First-principles data

compound	symmetry	theory	volume [Å3/atom]
VN$_2$O$_7$	#12	r2SCAN+U+rVV10	12.5